At the r²SCAN+rVV10 level, orthorhombic NaCdAlAs₂ in #36 shows a mean atomic volume of 24 Å3/atom. At the r²SCAN level, Ni2CuZn2Pb in P4/nmm shows a formation energy per atom of 0.0 eV atom⁻¹. According to HSE, tetragonal GeSi₂O₆ in #136 has a theoretical band gap of 6.0 eV. At the r²SCAN level, cubic Ni₆TlInN₂ in #225 shows a compression modulus of 199 GPa.